Relaxed structures from a DFT study of these cases:
- an Al dangling bond (backed by three N) with Si in place of the Al near the interface of Si3N4 on the polar faces of Al0.25Ga0.75N
- an Al dangling bond (backed by three N) near the interface of Si3N4 on the polar faces of Al0.25Ga0.75N

They can include metastable forms and reference structures, such as a clean host or a free molecule. Learned potentials proposed many of the starting structures, and made any amorphous part.

A periodic cell (Al19Ga55H20N146Si51, charge +2), relaxed in HSE06:
291
Lattice="11.4786 0 0 -0.4415 11.4701 0 -0.3003 -0.2072 23.7841" pbc="T T T"
H 7.278 10.32 0.019
N 10.197 1.205 0.481
N 0.038 6.635 0.531
N 9.171 4.411 0.676
N 6.989 1.984 0.808
N 3.832 2.718 0.827
N 0.748 3.526 0.841
N 6.086 5.03 0.756
N 2.123 8.905 0.84
N 10.562 9.684 0.822
N 4.305 11.079 0.768
N 8.303 7.376 0.915
N 5.243 8.046 0.911
N 1.634 0.424 1.016
N 3.099 5.812 0.977
N 7.466 10.423 1.005
Ga 8.741 2.504 1.222
Ga 10.136 7.86 1.319
Al 9.246 10.97 1.301
Ga 6.536 0.276 1.414
Ga 3.378 0.899 1.423
Al 0.396 1.69 1.358
Ga 5.686 3.2 1.384
Ga 2.58 4.097 1.441
Ga 10.947 4.884 1.378
Ga 7.829 5.577 1.428
Al 4.767 6.274 1.444
Ga 1.784 7.057 1.362
Al 0.835 10.183 1.416
Ga 6.985 8.633 1.536
Ga 3.901 9.332 1.488
N 8.784 2.524 3.25
N 9.224 10.935 3.231
N 0.35 1.766 3.307
N 10.959 4.859 3.302
N 10.099 7.846 3.288
N 0.858 10.067 3.333
N 6.528 0.207 3.371
N 3.505 0.958 3.383
N 5.66 3.328 3.353
N 2.58 4.058 3.401
N 7.825 5.552 3.36
N 4.831 6.335 3.371
N 1.732 7.117 3.369
N 6.949 8.616 3.45
N 3.898 9.324 3.419
Ga 1.704 0.432 3.844
Ga 10.064 1.238 3.898
Ga 6.989 2.017 3.91
Ga 0.806 3.559 3.916
Ga 9.196 4.295 3.933
Al 3.048 5.839 3.895
Ga 10.542 9.645 3.919
Ga 3.909 2.759 3.974
Al 6.089 5.061 3.964
Ga -0.034 6.622 3.978
Ga 8.329 7.345 3.966
Al 5.218 8.082 4.006
Al 2.144 8.851 3.99
Ga 7.447 10.432 3.957
Ga 4.352 11.14 4.027
N 3.004 5.849 5.838
N 1.706 0.455 5.897
N 10.08 1.224 5.9
N 6.989 1.959 5.897
N 3.9 2.751 5.925
N 0.782 3.562 5.925
N 9.252 4.303 5.894
N 6.109 5.045 5.857
N -0.029 6.565 5.937
N 8.338 7.363 5.911
N 5.195 8.133 5.891
N 2.167 8.856 5.899
N 10.537 9.653 5.881
N 7.425 10.456 5.919
N 4.372 11.131 5.987
Ga 0.384 1.744 6.232
Al 6.552 0.214 6.525
Ga 3.476 0.969 6.55
Ga 8.745 2.517 6.495
Ga 5.675 3.264 6.523
Ga 2.6 4.066 6.496
Al 10.969 4.823 6.502
Ga 7.871 5.565 6.488
Ga 4.78 6.326 6.504
Al 1.727 7.095 6.479
Ga 10.111 7.873 6.526
Ga 6.976 8.643 6.497
Al 3.9 9.365 6.519
Ga 0.831 10.129 6.536
Ga 9.205 10.895 6.531
N 6.546 0.216 8.438
N 8.754 2.509 8.45
N 10.985 4.807 8.402
N 7.833 5.552 8.429
N 1.732 7.092 8.377
N 6.95 8.625 8.448
N 3.927 9.33 8.415
N 3.437 0.999 8.521
N 5.635 3.284 8.488
N 2.634 4.016 8.466
N 4.836 6.317 8.471
N 10.109 7.917 8.475
N 0.85 10.181 8.519
N 9.213 10.902 8.495
N 0.42 1.712 9.025
Ga 9.195 4.32 9.03
Al 6.112 5.034 9.05
Ga -0.034 6.622 9.023
Ga 8.315 7.358 9.014
Al 5.229 8.089 9.029
Ga 9.994 1.207 9.071
Ga 6.97 2.001 9.094
Al 3.912 2.757 9.103
Ga 0.873 3.63 9.061
Ga 3.042 5.83 9.087
Ga 2.168 8.845 9.11
Ga 7.42 10.396 9.091
Ga 4.33 11.125 9.066
Al 1.792 0.389 9.151
Ga 10.565 9.685 9.199
Si 0.388 1.736 10.878
N 9.208 4.304 10.949
N 6.134 4.995 10.944
N -0.009 6.616 10.946
N 8.346 7.377 10.921
N 5.21 8.089 10.917
N 3.916 2.756 11.003
N 2.959 5.824 11.034
N 4.247 11.059 11.01
N 1.627 0.502 11.132
N 10.168 1.304 11.108
N 7.075 1.976 11.063
N 0.816 3.435 11.134
N 2.169 8.818 11.079
N 7.45 10.425 11.056
N 10.563 9.748 11.22
Ga 10.957 4.858 11.549
Ga 6.468 0.17 11.602
Al 8.811 2.59 11.604
Ga 5.693 3.227 11.642
Ga 7.861 5.62 11.591
Ga 4.787 6.269 11.563
Ga 10.097 7.878 11.609
Ga 6.987 8.593 11.57
Al 3.925 9.266 11.615
Ga 3.484 0.984 11.74
Al 1.673 7.065 11.683
Ga 2.636 4.042 11.802
Ga 9.148 10.999 11.812
Ga 0.921 10.083 11.918
H 3.62 1.101 13.31
N 6.101 0.042 13.429
N 8.969 2.94 13.395
N 6.98 8.272 13.449
N 10.804 5.192 13.457
N 8.083 5.761 13.497
N 5.014 6.103 13.453
N 1.389 7.157 13.545
N 9.99 7.806 13.494
N 4.053 8.69 13.555
N 5.58 3.136 13.734
N 2.958 4.281 13.657
N 9.037 -0.002 13.81
N 1.563 9.828 13.815
H -0.015 4.52 13.886
Si 9.159 4.566 13.944
H 6.548 3.396 13.955
Si 8.393 7.408 14.016
Si 5.488 7.614 14.047
H 4.257 9.617 13.959
Si -0.214 6.838 14.124
Si 4.558 4.656 14.223
Si 2.383 8.34 14.322
H 0.501 2.587 14.378
H 9.32 10.975 14.388
Si 5.63 1.36 14.485
Si 6.959 11.189 14.492
Si 8.847 1.731 14.586
N 0.562 3.39 14.99
Si 2.183 3.913 15.127
Si 0.892 10.602 15.116
N 7.279 1.386 15.163
N 1.507 0.817 15.332
N 10.671 10.644 15.537
N 9.211 4.309 15.605
N 3.37 2.743 15.696
N 8.461 7.853 15.715
N 4.661 0.479 15.766
N 10.121 1.836 15.757
N 5.684 7.656 15.752
N 6.587 10.178 15.785
N 4.697 4.836 15.948
N -0.39 6.786 15.866
Si 10.627 3.457 16.032
N 2.801 8.052 16.006
Si 3.015 1.184 16.128
Si -0.1 0.797 16.157
H 9.04 5.09 16.225
N 1.942 5.26 16.242
Si 7.032 8.589 16.296
Si 4.369 7.932 16.749
N 1.292 10.042 16.746
Si 4.527 3.345 16.845
Si 9.802 7.578 16.755
Si 5.269 10.869 16.784
H 6.426 2.075 16.945
Si 0.491 5.753 17.011
Si 3.433 5.399 17.058
Si -0.363 10.191 17.16
N 4.239 9.58 17.372
N 11.08 4.211 17.468
Si 2.51 9.169 17.451
N 5.681 2.363 17.582
H 6.813 6.048 17.695
N 2.568 1.363 17.766
N 10.302 8.908 17.792
N -0.145 0.308 17.864
N 9.403 6.423 17.942
N 6.836 0.124 18.032
N 4.046 6.707 17.95
N 7.077 8.772 18.006
N 3.482 4.007 18.053
H 2.048 0.613 18.195
N 0.603 6.748 18.438
H 8.718 2.151 18.592
Si 7.93 5.991 18.653
Si 7.362 10.364 18.733
Si 2.668 2.728 18.792
Si 10.064 3.891 18.91
Si 5.89 1.282 19.015
N 9.657 2.21 18.971
N 8.359 4.428 19.202
Si 10.569 6.513 19.23
N 2.105 8.85 19.18
Si 10.36 0.683 19.281
N 8.973 10.673 19.351
Si 10.104 9.296 19.493
Si 6.5 8.124 19.57
Si 4.272 6.28 19.674
N 4.976 -0.073 19.811
N 1.309 3.03 19.833
Si 1.603 7.267 19.786
N 10.938 4.979 19.932
N 3.83 2.281 19.953
N 5.421 4.905 20.023
N 2.562 5.862 20.125
N 7.496 6.86 20.1
N 4.891 7.927 20.118
N 6.4 2.483 20.227
N 9.893 7.773 20.17
N 6.639 9.753 20.172
Si 7.103 4.054 20.293
N 2.135 0.321 20.352
N -0.029 9.889 20.439
Si 1.715 10.064 20.424
Si 1.132 4.66 20.47
Si 4.894 3.365 20.604
Si 3.769 0.727 20.65
Si 4.782 9.737 20.652
Si 1.127 1.598 20.907
N 10.988 0.934 21
H -0.387 10.699 20.958
Si 8.688 7.373 21.32
H 0.148 8.221 21.345
N 0.695 7.362 21.396
N 3.137 9.889 21.519
Si 7.262 10.088 21.769
N 8.375 0.273 22.021
N 7.342 4.325 22.032
N 0.775 4.827 22.186
N 9.543 6.028 22.212
N 8.199 8.739 22.181
H 7.564 0.83 22.309
N 4.061 0.94 22.329
N 4.499 3.643 22.259
N 5.53 10.146 22.256
Si 9.809 1.255 22.368
N 1.66 2.288 22.403
N 10.104 3.033 22.385
H 5.453 6.144 22.387
Si -0.17 6.237 22.484
Si 8.953 4.407 22.681
Si 5.755 4.753 22.779
Si 4.051 10.828 22.798
Si 3.418 2.413 22.887
Si 0.363 3.347 22.894
H 1.894 8.686 23.604
H 10.214 9.457 23.583
H 7.948 7.339 23.69
H 4.974 7.893 23.676

A periodic cell (Al19Ga55H20N146Si51, charge +1, net moment 1 μB), relaxed in HSE06:
291
Lattice="11.4786 0 0 -0.4415 11.4701 0 -0.3003 -0.2072 23.7841" pbc="T T T"
H 7.293 10.318 0.023
N 10.196 1.201 0.476
N 0.038 6.632 0.533
N 9.172 4.409 0.678
N 6.99 1.98 0.807
N 3.831 2.715 0.831
N 0.749 3.523 0.837
N 6.086 5.026 0.763
N 2.123 8.901 0.849
N 10.562 9.682 0.831
N 4.304 11.076 0.771
N 8.304 7.373 0.922
N 5.244 8.043 0.919
N 1.635 0.417 0.968
N 3.098 5.808 0.972
N 7.47 10.421 1.01
Ga 8.743 2.499 1.24
Ga 10.139 7.858 1.332
Al 9.25 10.97 1.319
Ga 6.537 0.274 1.423
Ga 3.364 0.894 1.434
Al 0.403 1.68 1.356
Ga 5.686 3.192 1.397
Ga 10.95 4.874 1.391
Ga 7.831 5.573 1.44
Ga 1.785 7.052 1.373
Al 0.837 10.189 1.425
Ga 2.578 4.094 1.455
Al 4.764 6.27 1.454
Ga 6.987 8.632 1.547
Ga 3.9 9.33 1.497
N 9.227 10.937 3.24
N 0.356 1.758 3.277
N 8.791 2.517 3.255
N 10.963 4.849 3.308
N 10.101 7.842 3.297
N 0.859 10.075 3.335
N 6.527 0.205 3.376
N 3.496 0.956 3.385
N 5.661 3.322 3.36
N 2.576 4.054 3.407
N 7.825 5.548 3.368
N 4.828 6.33 3.378
N 1.731 7.114 3.375
N 3.897 9.323 3.425
N 6.949 8.614 3.458
Ga 1.688 0.447 3.905
Ga 10.094 1.242 3.936
Ga 6.998 2.014 3.924
Ga 9.202 4.287 3.946
Al 3.042 5.831 3.912
Ga 10.545 9.648 3.93
Ga 3.904 2.755 3.985
Ga 0.802 3.525 3.956
Al 6.088 5.056 3.973
Ga -0.034 6.61 3.989
Ga 8.33 7.342 3.976
Al 5.216 8.08 4.015
Al 2.139 8.855 3.997
Ga 7.453 10.435 3.97
Ga 4.345 11.143 4.034
N 3 5.844 5.849
N 1.697 0.46 5.889
N 10.095 1.226 5.896
N 6.991 1.958 5.907
N 3.897 2.75 5.934
N 0.776 3.548 5.919
N 9.252 4.299 5.904
N 6.108 5.043 5.863
N -0.032 6.56 5.945
N 8.335 7.36 5.918
N 5.193 8.13 5.899
N 2.164 8.854 5.904
N 10.535 9.652 5.889
N 7.424 10.456 5.929
N 4.369 11.131 5.991
Al 6.548 0.213 6.53
Ga 0.386 1.738 6.523
Ga 8.763 2.498 6.508
Ga 5.671 3.259 6.528
Ga 2.574 4.054 6.508
Al 10.982 4.804 6.512
Ga 7.873 5.558 6.492
Ga 4.775 6.321 6.511
Al 1.723 7.094 6.485
Ga 10.113 7.873 6.53
Ga 6.976 8.644 6.503
Al 3.895 9.366 6.521
Ga 0.832 10.147 6.54
Ga 9.21 10.916 6.541
Ga 3.454 0.964 6.556
N 6.536 0.215 8.442
N 10.993 4.788 8.418
N 7.829 5.551 8.434
N 1.727 7.097 8.382
N 3.921 9.331 8.417
N 3.417 1.002 8.532
N 0.416 1.704 8.503
N 8.768 2.496 8.468
N 5.637 3.281 8.494
N 2.614 4.006 8.484
N 4.827 6.314 8.477
N 10.108 7.91 8.479
N 6.947 8.628 8.454
N 0.845 10.198 8.53
N 9.216 10.92 8.51
Ga 9.198 4.312 9.021
Al 6.108 5.032 9.047
Ga -0.035 6.602 9.018
Ga 8.313 7.358 9.011
Al 5.223 8.09 9.026
Al 1.706 0.466 9.132
Ga 10.106 1.237 9.08
Ga 6.985 1.996 9.087
Al 3.904 2.757 9.097
Ga 0.843 3.511 9.073
Ga 3.023 5.816 9.082
Ga 2.155 8.86 9.104
Ga 7.426 10.409 9.084
Ga 4.307 11.134 9.06
Ga 10.56 9.688 9.187
N 9.201 4.309 10.948
N 6.13 4.997 10.944
N -0.012 6.618 10.945
N 8.341 7.378 10.921
N 5.205 8.089 10.917
N 3.915 2.759 11.002
N 2.953 5.827 11.035
N 4.242 11.058 11.008
N 1.6 0.529 11.106
N 10.189 1.316 11.091
N 7.07 1.974 11.063
N 0.804 3.406 11.125
N 2.165 8.819 11.078
N 7.441 10.425 11.055
N 10.557 9.746 11.218
Ga 10.958 4.856 11.529
Ga 6.46 0.17 11.595
Si 0.375 1.732 11.612
Al 8.806 2.589 11.583
Ga 5.69 3.226 11.63
Ga 7.858 5.62 11.583
Ga 4.781 6.269 11.556
Ga 10.094 7.88 11.602
Ga 6.983 8.595 11.564
Al 3.919 9.268 11.606
Ga 3.474 0.982 11.718
Al 1.668 7.068 11.677
Ga 2.631 4.044 11.787
Ga 9.143 11.003 11.784
Ga 0.917 10.091 11.895
H 3.611 1.099 13.292
N 6.094 0.042 13.426
N 8.968 2.937 13.382
N 10.802 5.191 13.448
N 6.975 8.271 13.447
N 8.079 5.759 13.494
N 5.007 6.103 13.451
N 1.385 7.157 13.543
N 9.985 7.803 13.491
N 4.049 8.69 13.552
N 5.574 3.135 13.734
N 2.95 4.278 13.652
N 9.03 0 13.803
N 1.561 9.831 13.809
H -0.016 4.524 13.878
Si 9.158 4.563 13.93
H 6.541 3.396 13.951
Si 8.389 7.405 14.009
Si 5.483 7.613 14.041
H 4.254 9.619 13.951
Si -0.218 6.836 14.117
Si 4.55 4.654 14.217
H 0.476 2.618 14.327
Si 2.378 8.343 14.315
H 9.316 10.976 14.373
Si 5.628 1.361 14.478
Si 6.955 11.191 14.486
Si 8.847 1.727 14.574
N 0.557 3.386 14.989
Si 2.177 3.908 15.121
Si 0.89 10.603 15.11
N 7.276 1.388 15.156
N 1.511 0.813 15.343
N 10.668 10.647 15.532
N 9.206 4.306 15.593
N 3.366 2.743 15.696
N 5.681 7.657 15.749
N 8.457 7.852 15.711
N 4.66 0.48 15.765
N 10.113 1.834 15.755
N 6.585 10.181 15.782
N 4.692 4.836 15.944
N -0.395 6.784 15.862
Si 10.622 3.455 16.024
N 2.798 8.05 16.002
Si -0.1 0.8 16.147
Si 3.015 1.183 16.129
H 9.033 5.088 16.21
N 1.938 5.255 16.241
Si 7.028 8.59 16.291
Si 9.798 7.577 16.749
Si 4.365 7.932 16.744
N 1.284 10.035 16.742
Si 4.525 3.346 16.842
Si 5.267 10.87 16.78
H 6.421 2.073 16.941
Si 0.486 5.751 17.006
Si 3.429 5.398 17.054
Si -0.369 10.193 17.153
Si 2.504 9.166 17.446
N 4.235 9.58 17.368
N 11.072 4.21 17.462
N 5.68 2.365 17.58
H 6.81 6.05 17.693
N 2.572 1.362 17.769
N 10.296 8.909 17.787
N -0.148 0.309 17.859
N 9.399 6.424 17.94
N 4.043 6.706 17.947
N 6.833 0.125 18.03
N 7.073 8.773 18.003
N 3.481 4.008 18.052
H 2.043 0.615 18.192
N 0.6 6.748 18.434
H 8.718 2.148 18.582
Si 7.927 5.991 18.651
Si 7.359 10.365 18.731
Si 2.668 2.729 18.792
Si 10.06 3.89 18.905
Si 5.887 1.284 19.014
N 9.653 2.21 18.969
N 8.354 4.428 19.199
Si 10.566 6.513 19.227
N 2.102 8.848 19.177
Si 10.36 0.684 19.279
N 8.971 10.673 19.347
Si 10.101 9.296 19.488
Si 6.497 8.125 19.568
Si 4.269 6.28 19.671
N 4.974 -0.07 19.809
N 1.306 3.03 19.829
Si 1.599 7.266 19.784
N 10.934 4.978 19.927
N 3.829 2.284 19.955
N 5.418 4.905 20.021
N 2.559 5.862 20.121
N 7.493 6.86 20.098
N 4.889 7.926 20.115
N 6.398 2.485 20.224
N 9.89 7.773 20.167
N 6.636 9.753 20.17
Si 7.102 4.056 20.295
N 2.134 0.322 20.351
N -0.031 9.891 20.432
Si 1.714 10.065 20.421
Si 1.127 4.659 20.469
Si 4.893 3.366 20.607
Si 3.768 0.728 20.652
Si 4.779 9.739 20.652
Si 1.125 1.599 20.907
N 10.986 0.934 20.998
H -0.39 10.7 20.953
Si 8.687 7.372 21.32
H 0.145 8.221 21.346
N 0.691 7.361 21.394
N 3.135 9.89 21.516
Si 7.258 10.088 21.769
N 8.372 0.272 22.02
N 7.342 4.325 22.033
N 0.771 4.827 22.182
N 9.542 6.027 22.21
N 8.195 8.738 22.176
H 7.565 0.825 22.325
N 4.062 0.94 22.329
N 4.501 3.64 22.262
N 5.526 10.146 22.253
Si 9.807 1.252 22.378
N 1.663 2.294 22.396
N 10.104 3.032 22.383
H 5.451 6.136 22.391
Si -0.171 6.237 22.491
Si 8.953 4.403 22.687
Si 5.756 4.748 22.79
Si 4.048 10.827 22.804
Si 3.417 2.411 22.895
Si 0.364 3.348 22.896
H 1.891 8.684 23.613
H 10.215 9.458 23.593
H 7.949 7.33 23.697
H 4.974 7.888 23.684

A periodic cell (Al19Ga55H20N146Si51), relaxed in HSE06:
291
Lattice="11.4786 0 0 -0.4415 11.4701 0 -0.3003 -0.2072 23.7841" pbc="T T T"
H 7.295 10.316 0.02
N 10.198 1.201 0.471
N 0.04 6.632 0.531
N 9.173 4.409 0.675
N 6.991 1.98 0.8
N 3.832 2.715 0.828
N 0.751 3.523 0.833
N 6.089 5.026 0.762
N 2.124 8.901 0.845
N 10.564 9.682 0.827
N 4.306 11.075 0.768
N 8.306 7.374 0.919
N 5.245 8.042 0.916
N 1.637 0.416 0.957
N 3.101 5.808 0.961
N 7.471 10.421 1.007
Ga 8.743 2.498 1.24
Ga 10.141 7.858 1.334
Al 9.252 10.97 1.318
Ga 6.538 0.274 1.423
Ga 3.365 0.894 1.433
Al 0.406 1.679 1.353
Ga 5.688 3.191 1.396
Ga 10.951 4.873 1.39
Ga 7.834 5.574 1.44
Ga 1.788 7.051 1.373
Al 0.839 10.189 1.423
Ga 2.58 4.095 1.454
Al 4.764 6.269 1.454
Ga 6.989 8.632 1.547
Ga 3.901 9.33 1.497
N 8.792 2.517 3.25
N 9.228 10.937 3.235
N 0.358 1.757 3.269
N 10.964 4.849 3.304
N 10.103 7.842 3.295
N 0.861 10.075 3.33
N 6.528 0.205 3.372
N 3.496 0.956 3.38
N 5.663 3.322 3.356
N 2.577 4.055 3.401
N 7.826 5.548 3.365
N 4.827 6.33 3.375
N 1.734 7.114 3.371
N 3.898 9.322 3.422
N 6.949 8.614 3.455
Ga 1.689 0.447 3.91
Ga 10.097 1.243 3.937
Ga 6.999 2.014 3.928
Ga 9.203 4.287 3.949
Al 3.042 5.83 3.919
Ga 10.547 9.649 3.933
Ga 3.905 2.756 3.987
Ga 0.804 3.524 3.958
Al 6.089 5.056 3.975
Ga -0.033 6.609 3.992
Ga 8.331 7.342 3.979
Al 5.216 8.079 4.016
Al 2.139 8.855 3.999
Ga 7.455 10.436 3.973
Ga 4.346 11.145 4.036
N 3 5.844 5.848
N 1.697 0.46 5.883
N 10.096 1.227 5.887
N 6.991 1.958 5.903
N 3.897 2.751 5.929
N 0.776 3.547 5.911
N 9.253 4.299 5.9
N 6.108 5.043 5.861
N -0.031 6.56 5.942
N 8.336 7.361 5.916
N 5.194 8.13 5.897
N 2.164 8.854 5.901
N 10.536 9.653 5.886
N 7.425 10.457 5.926
N 4.369 11.131 5.988
Al 6.548 0.214 6.535
Ga 0.386 1.739 6.537
Ga 8.766 2.497 6.516
Ga 5.67 3.258 6.533
Ga 2.57 4.052 6.519
Al 10.984 4.801 6.52
Ga 7.875 5.557 6.498
Ga 4.774 6.32 6.517
Al 1.723 7.095 6.492
Ga 10.115 7.874 6.536
Ga 6.977 8.646 6.508
Al 3.895 9.366 6.525
Ga 0.833 10.15 6.55
Ga 9.213 10.921 6.549
Ga 3.451 0.965 6.564
N 6.536 0.216 8.44
N 10.993 4.786 8.415
N 7.829 5.552 8.434
N 1.727 7.098 8.383
N 3.922 9.331 8.416
N 3.417 1.003 8.529
N 0.419 1.702 8.492
N 8.769 2.497 8.461
N 5.636 3.281 8.493
N 2.612 4.005 8.481
N 4.827 6.315 8.478
N 10.108 7.909 8.478
N 6.948 8.629 8.454
N 0.846 10.2 8.526
N 9.218 10.924 8.505
Ga 9.202 4.309 9.028
Ga -0.037 6.596 9.025
Ga 8.314 7.359 9.017
Al 5.222 8.091 9.031
Ga 10.12 1.245 9.12
Ga 6.99 1.997 9.092
Al 3.9 2.758 9.102
Ga 0.841 3.496 9.121
Al 6.108 5.032 9.051
Ga 3.019 5.812 9.09
Ga 2.151 8.862 9.11
Ga 7.432 10.414 9.09
Ga 4.305 11.137 9.066
Al 1.699 0.475 9.165
Ga 10.561 9.693 9.193
N 6.129 4.998 10.945
N -0.016 6.62 10.95
N 8.341 7.379 10.925
N 5.208 8.088 10.92
N 3.912 2.762 11.002
N 9.199 4.31 10.952
N 2.954 5.829 11.038
N 4.248 11.055 11.008
N 1.621 0.516 11.101
N 10.173 1.32 11.081
N 7.063 1.975 11.063
N 0.805 3.417 11.119
N 2.166 8.818 11.08
N 7.445 10.424 11.055
N 10.557 9.746 11.212
Ga 10.975 4.838 11.528
Ga 6.462 0.169 11.593
Al 8.814 2.578 11.582
Ga 5.682 3.224 11.629
Ga 7.862 5.617 11.581
Ga 4.777 6.266 11.556
Ga 10.099 7.887 11.602
Ga 6.986 8.6 11.565
Al 3.919 9.268 11.604
Ga 3.455 0.979 11.713
Al 1.665 7.071 11.675
Ga 2.598 4.034 11.785
Ga 9.157 11.035 11.77
Si 0.369 1.716 11.884
Ga 0.925 10.13 11.877
H 3.693 1.117 13.292
N 6.091 0.023 13.424
N 8.93 2.945 13.386
N 10.796 5.19 13.45
N 8.075 5.765 13.495
N 5.005 6.099 13.453
N 1.385 7.154 13.545
N 9.986 7.805 13.493
N 6.973 8.273 13.45
N 4.05 8.685 13.553
N 5.57 3.134 13.731
N 2.945 4.276 13.655
N 9.018 0.004 13.807
N 1.568 9.831 13.811
H 6.539 3.388 13.949
H -0.022 4.525 13.88
Si 9.149 4.563 13.929
H 4.256 9.616 13.947
Si 8.389 7.406 14.005
Si 5.482 7.61 14.039
Si -0.221 6.833 14.112
Si 4.544 4.648 14.213
H 0.448 2.655 14.25
Si 2.375 8.344 14.311
H 9.315 10.984 14.363
Si 5.607 1.351 14.457
Si 6.951 11.191 14.487
Si 8.838 1.725 14.568
N 0.55 3.37 14.992
Si 2.166 3.893 15.116
Si 0.891 10.605 15.104
N 7.259 1.386 15.152
N 1.521 0.804 15.373
N 10.668 10.65 15.527
N 9.206 4.314 15.594
N 3.366 2.74 15.703
N 8.457 7.852 15.712
N 4.656 0.473 15.768
N 10.093 1.833 15.767
N 5.681 7.653 15.75
N 6.582 10.178 15.785
N 4.694 4.834 15.944
N -0.394 6.784 15.863
Si 10.619 3.452 16.015
N 2.8 8.045 16.002
Si -0.099 0.808 16.128
Si 3.019 1.18 16.139
H 9.048 5.102 16.206
N 1.937 5.245 16.245
Si 7.027 8.588 16.287
Si 9.8 7.58 16.745
Si 4.364 7.929 16.742
N 1.277 10.021 16.742
Si 4.526 3.344 16.838
Si 5.263 10.866 16.774
H 6.408 2.057 16.925
Si 3.429 5.393 17.049
Si 0.484 5.745 17
Si -0.372 10.199 17.146
Si 2.502 9.162 17.441
N 4.234 9.576 17.372
N 11.066 4.208 17.46
N 5.681 2.361 17.578
H 6.807 6.052 17.694
N 2.584 1.357 17.784
N 10.294 8.913 17.784
N -0.149 0.314 17.855
N 9.398 6.429 17.939
N 4.042 6.702 17.946
N 6.837 0.122 18.03
N 7.074 8.77 18.002
N 3.488 4.007 18.056
H 2.021 0.624 18.185
N 0.599 6.744 18.433
H 8.743 2.142 18.518
Si 7.927 5.993 18.647
Si 7.361 10.362 18.727
Si 2.669 2.731 18.793
Si 10.059 3.89 18.899
Si 5.897 1.282 19.007
N 9.647 2.209 18.975
N 8.352 4.43 19.196
Si 10.565 6.513 19.223
N 2.103 8.845 19.179
Si 10.361 0.684 19.271
N 8.971 10.673 19.349
Si 10.103 9.297 19.483
Si 6.496 8.125 19.565
Si 4.267 6.279 19.665
N 4.976 -0.064 19.809
N 1.299 3.031 19.824
Si 1.598 7.265 19.78
N 10.929 4.977 19.926
N 3.814 2.294 19.974
N 5.418 4.907 20.024
N 2.558 5.861 20.122
N 7.494 6.862 20.097
N 4.889 7.926 20.114
N 6.394 2.486 20.222
N 9.892 7.774 20.165
N 6.635 9.753 20.167
Si 7.102 4.056 20.291
N 2.135 0.32 20.357
N -0.03 9.89 20.433
Si 1.714 10.063 20.419
Si 1.122 4.659 20.464
Si 4.891 3.369 20.608
Si 4.78 9.741 20.648
Si 3.768 0.732 20.651
Si 1.125 1.6 20.904
H -0.388 10.702 20.949
N 10.986 0.935 20.995
Si 8.688 7.373 21.316
H 0.145 8.221 21.343
N 0.692 7.362 21.394
N 3.137 9.889 21.514
Si 7.259 10.089 21.765
N 8.372 0.273 22.018
N 7.344 4.323 22.03
N 0.769 4.828 22.178
N 9.542 6.029 22.209
N 8.196 8.74 22.173
H 7.566 0.824 22.33
N 4.064 0.939 22.329
N 4.505 3.642 22.265
N 5.528 10.148 22.251
Si 9.809 1.253 22.374
N 1.664 2.296 22.393
N 10.105 3.033 22.381
H 5.46 6.138 22.392
Si -0.171 6.238 22.489
Si 8.955 4.404 22.685
Si 5.76 4.748 22.79
Si 4.049 10.827 22.802
Si 3.419 2.411 22.892
Si 0.365 3.348 22.893
H 1.893 8.683 23.61
H 10.216 9.457 23.589
H 7.953 7.332 23.694
H 4.975 7.888 23.681
